According to PBE+D3(BJ), MoSSe (space group P-3m1) has an E_form of -0.83 eV atom⁻¹.